DFT results

Task: estimate the HSE06 hybrid DFT result for K$_2$CdSiTe$_4$ (No. 42) (ε$_{biax}$ = +2.25% in the (010) plane, all other strains zero).
Answer: calculated E$_g$^dir 1.524 eV, m$_h$* (harmonic average over directions) 0.618 mₑ, E$_{strain}$ 4.652 meV atom⁻¹ and average in-plane normal stress (+ tensile, − compressive) 0.936 GPa